{"formula": "indium gallium nitride InGa2N3", "sg": "P63mc, #186", "case": "neutral Ga vacancy (site 1 of 2), cell size N_atoms = 36", "xc": "DFT (PBEsol)", "remark": "doubtful: the moment doesn't fit the electron count, so bands are partly filled on this k-mesh", "net spin moment of the cell [μB]": 2.759, "largest spin moment on one atom [μB]": 0.621}
{"formula": "rubidium potassium titanium chloride RbKTiCl6", "sg": "F-43m, #216", "case": "neutral Rb self-interstitial, cell size N_atoms = 36", "xc": "r2SCAN meta-GGA", "net spin moment of the cell [μB]": 1, "largest spin moment on one atom [μB]": 0.264}
{"formula": "indium aluminum phosphide In4AlP5", "sg": "Cm, #8", "case": "Ru atom occupying an In lattice site (site 4 of 4), 1 of 12 replaced", "xc": "DFT (PBE)", "remark": "doubtful", "net spin moment of the cell [μB]": 1, "largest spin moment on one atom [μB]": 0.431}
{"formula": "In3GaAl2As6", "sg": "P3m1", "case": "neutral Ga-on-As antisite (site 2 of 6), 36-atom cell", "xc": "DFT (PBE)", "remark": "doubtful: the moment doesn't fit the electron count, so bands are partly filled on this k-mesh", "net spin moment of the cell [μB]": 0.662, "largest spin moment on one atom [μB]": 0.191}
{"formula": "SrCaOsH6", "sg": "F-43m", "case": "Re substituting for Os, 1 in 4", "xc": "DFT-LDA", "net spin moment of the cell [μB]": 1, "largest spin moment on one atom [μB]": 0.289}
{"formula": "Ga4TeSe3", "sg": "P3m1", "case": "Si substituting for Ga (site 4 of 4), 25% Si", "xc": "PBE+D2", "remark": "doubtful", "net spin moment of the cell [μB]": 0.109, "largest spin moment on one atom [μB]": 0.022}
{"formula": "lithium calcium phosphide LiCaP", "sg": "P31m, #157", "case": "Mg atom occupying a Li lattice site, 1 of 9 replaced", "xc": "DFT (PBEsol)", "remark": "doubtful", "net spin moment of the cell [μB]": 0.478, "largest spin moment on one atom [μB]": 0.011}
{"formula": "GaB2Al3N6", "sg": "P31m, #157", "case": "Hg atom occupying a B lattice site, 16.7% Hg substitution", "xc": "revPBE+D3", "remark": "doubtful: the moment doesn't fit the electron count, so bands are partly filled on this k-mesh", "net spin moment of the cell [μB]": 0.858, "largest spin moment on one atom [μB]": 0.066}
{"formula": "scandium aluminum indium oxide ScAl2InO6", "sg": "R3, #146", "case": "neutral Al vacancy (site 1 of 2), cell size N_atoms = 40", "xc": "DFT (PBEsol)", "net spin moment of the cell [μB]": 3, "largest spin moment on one atom [μB]": 0.330}
{"formula": "Sb4S3Se3", "sg": "Pmc21", "case": "As substituting for Se (5-fold site), 1 in 12", "xc": "revPBE+D3(BJ)", "remark": "doubtful: the moment doesn't fit the electron count, so bands are partly filled on this k-mesh", "net spin moment of the cell [μB]": 0.699, "largest spin moment on one atom [μB]": 0.280}
{"formula": "WMoSeTe3", "sg": "P3m1, #156", "case": "neutral Li interstitial, cell size N_atoms = 24", "xc": "DFT (PBE)", "remark": "doubtful", "net spin moment of the cell [μB]": 0.000, "largest spin moment on one atom [μB]": 0.000}
{"formula": "Na2Sr2CS", "sg": "P-6, #174", "case": "neutral Na vacancy (6-fold site), cell size N_atoms = 36", "xc": "revPBE+D3(BJ)", "net spin moment of the cell [μB]": 1, "largest spin moment on one atom [μB]": 0.403}
{"formula": "2H-moly disulfide", "case": "neutral Mo vacancy, cell size N_atoms = 24", "xc": "rVV10", "remark": "doubtful: the moment doesn't fit the electron count, so bands are partly filled on this k-mesh", "net spin moment of the cell [μB]": 1.861, "largest spin moment on one atom [μB]": 0.208}
{"formula": "CuPt-ordered InGaAs2", "sg": "R3m, #160", "case": "neutral In vacancy, cell size N_atoms = 28", "xc": "r2SCAN meta-GGA", "remark": "doubtful: the moment doesn't fit the electron count, so bands are partly filled on this k-mesh", "net spin moment of the cell [μB]": 0.778, "largest spin moment on one atom [μB]": 0.305}
{"formula": "Li5PCl2", "sg": "P2/m, #10", "case": "Mg atom occupying a Li lattice site (site 4 of 5), 1 of 20 replaced", "xc": "DFT-LDA", "net spin moment of the cell [μB]": 0.919, "largest spin moment on one atom [μB]": 0.107}
{"formula": "rubidium lanthanum titanium oxide RbLaTiO4", "sg": "I4mm, #107", "case": "P atom occupying an O lattice site (5-fold site), 1 of 20 replaced", "xc": "vdW-DF", "net spin moment of the cell [μB]": 1, "largest spin moment on one atom [μB]": 0.716}